First-principles data

A surface N atom (bonded to 2 Si, and to Hf of the adsorbate; 1.4 Å below the adsorbate-free surface's top heavy atom) beside the adsorbed product of the step Hf-N-H* + Ti(NMe2)4 → Hf-N-Ti(NMe2)3* + HNMe2 (earlier: HfCl4 binds at N-H and loses Cl as HCl, then NH3 replaces the grafted group's Cl with NH2, releasing HCl (three times)) on β-Si3N4 (0001) with surface densities of 6.0 nm⁻² for NH2 and 6.0 nm⁻² for NH (coverage 0.67 per nm²) was studied in r2SCAN+rVV10 (remark: the product may have lower forms), where its d_N-Si equals 1.69 Å and its N–Hf bond length to the adsorbate equals 2.19 Å.